| Compound | Space group | System | Method | Bulk modulus [GPa] | expt. |
|---|---|---|---|---|---|
| SiC (silicon carbide) | P3m1 | - | PET-OMat-S (machine-learned potential) | 190 | SiC (phase not stated): bulk modulus = 227 GPa |
| ZnSiO₃ (zinc metasilicate) | R3c | - | rigid-ion Morse (force field) | 190 | ZnSiO3 (high-pressure P21/c clinopyroxene): bulk modulus = 68 GPa (K0 of high-pressure phase) |
| Ir₃Ta | I4/mmm | - | MACE-MPA-0 (machine-learned potential) | 373 | - |
| TaCuGa2 | P4/mmm | - | DFT (PBEsol) | 162 | - |
| Ag2ZnGeTe4 | I-42m | - | PET-OMAD-S (machine-learned potential) | 47 | - |
| Zn₂CdBa | R3m | - | DFT (PBEsol) | 39 | - |
| HfTi₃CN₃ | P4/mmm | - | PET-OMat-S (machine-learned potential) | 252 | - |
| CaCu4In2Sn | R-3m | - | DFT (r2SCAN) | 58 | - |
| NiPt₄RuSi₄ | Amm2 | keeping the RuPt₄NiGe₄ lattice | DFT (PBEsol) | 150 | - |
| SnFe₅ | P4/mmm | - | DFT (PBEsol) | 146 | - |
| Li₂MgSiTe₄ | I4̄2m | - | PET-OMat-S+D3(BJ) (machine-learned potential) | 33 | - |
| ordered Al₀.₅In₀.₅SiS₃ | P312 | - | rev-vdW-DF2 | 38 | - |